Simulation summary

[RPBE//rev-vdW-DF2] surface step Al(CH₃CH(CH₂)CH₃)2(CH₂CHCH₂)* → Al(CH₃CH(CH₂)CH₃)2* + CH₂CHCH₂*, Ni₂Al₃(101̄1), Al termination (remark: the top lies below the separated reactants or products): intrinsic activation energy of the surface step, from the adsorbed reactant = -0.01 eV, saddle-point energy with respect to the gaseous reactant = -0.81 eV